Calculated properties

La2 Mg1 Zn3 (P4/mmm) by r2SCAN+D3(BJ) => cell volume per atom 22.6 Å3/atom